| Crystal | Symmetry | Method | V/N [Å³/atom] |
|---|---|---|---|
| Cs2Te | Pnma, #62 | optB86b-vdW | 48.7 |